{"formula": "Au3Hf/hafnium oxide interface", "xc": "r2SCAN with HSE06 band edges", "remark": "a learned potential made the glass; doubtful", "p-SBH [eV]": 4.01}
{"formula": "L12 InPt3", "sg": "Pm-3m", "xc": "DFT (r2SCAN)", "bulk modulus B [GPa]": 220}
{"formula": "L12 In3Y", "xc": "DFT (r2SCAN)", "bulk modulus B [GPa]": 61}
{"formula": "P-3m1 tin disulfide (0001) on a P6_3/mmc molybdenum diselenide (0001) substrate, coincidence cell 2", "xc": "r2SCAN+rVV10", "W_sep [J/m^2]": 0.264, "shortest nearest-neighbor distance across the interface [Å]": 3.48, "interfacial dipole shift [eV]": 0.249}
{"formula": "Im-3m Mo(100) on Fm-3m MgO(100), fit 2", "xc": "r2SCAN+rVV10", "remark": "this method failed a lab check: work of separation", "W_sep [J/m^2]": 1.34}
{"formula": "hafnium (0001) in contact with yttrium fluoride (001)", "xc": "r2SCAN+rVV10", "remark": "this method failed a lab check: a work of adhesion's change between two substrates", "W_sep [J/m^2]": 1.33, "work of adhesion W_ad (at most 2γ_metal) [J/m^2]": 1.33, "contact angle (CA) [deg]": 113}
{"formula": "Sn3PbO8", "sg": "P2/m", "xc": "DFT (r2SCAN)", "E_form [eV per atom]": -1.63}
{"formula": "I in Ag at 500 K", "xc": "DFT (r2SCAN)", "free energy change per solute atom on segregation from the bulk to grain boundaries [eV]": -0.677, "segregation energy at the most favorable site [eV]": -0.850, "volume change per solute atom [Å³]": 17.1}
{"formula": "Fm-3m erbium arsenide (100) on a Pnma platinum silicide (011) substrate", "xc": "r2SCAN+rVV10", "W_sep [J/m^2]": 1.32, "shortest nearest-neighbor distance across the interface [Å]": 2.37, "work function of ErAs minus that of PtSi [eV]": -0.942}
{"formula": "Fm-3m hafnium carbide (100) on a Pm-3m ScPt3 (100) substrate", "xc": "r2SCAN+rVV10", "W_sep [J/m^2]": 3.11, "shortest nearest-neighbor distance across the interface [Å]": 2.14, "work function of HfC minus that of ScPt3 [eV]": -1.16}
{"formula": "ZnSrO2", "sg": "Pnma", "xc": "DFT (r2SCAN)", "E_form [eV per atom]": -2.32}
{"formula": "I-42d cadmium tin arsenide (100)/I-42d silver aluminum selenide (101) stack", "xc": "r2SCAN+rVV10 with HSE06 band edges", "E_v(CdSnAs2) - E_v(AgAlSe2) [eV]": 0.600, "E_c(CdSnAs2) - E_c(AgAlSe2) [eV]": -1.52}
{"formula": "platinum (001) in contact with potassium bromide (110)", "xc": "r2SCAN+rVV10 with HSE06 band edges", "n-SBH [eV]": 2.65}
{"formula": "Fm-3m NaCl(100) on Fm-3m LiBr(100)", "xc": "r2SCAN+rVV10", "W_sep [J/m^2]": 0.484, "shortest nearest-neighbor distance across the interface [Å]": 2.64, "interfacial dipole shift [eV]": -1.30}
{"formula": "P4_2/mnm magnesium fluoride (110) on a F-43m beryllium selenide (110) substrate", "xc": "r2SCAN+rVV10", "W_sep [J/m^2]": 0.891, "shortest nearest-neighbor distance across the interface [Å]": 1.50, "interfacial dipole shift [eV]": -0.407}
{"formula": "Fm-3m platinum (100)/Fm-3m lithium hydride (100) Schottky contact, coincidence cell 2", "xc": "r2SCAN+rVV10 with HSE06 band edges", "remark": "this method failed a lab check: a barrier's change between two metals on one substrate", "n-SBH [eV]": 1.87, "p-SBH [eV]": 2.09}